DFT results

We ran r²SCAN+rVV10 with HSE06 band edges on Li3NbO4(100) on tetragonal PbTiO3(210) and found that its Ev(Li3NbO4) - Ev(PbTiO3) is -1.72 eV and its Ec(Li3NbO4) - Ec(PbTiO3) is 0.906 eV.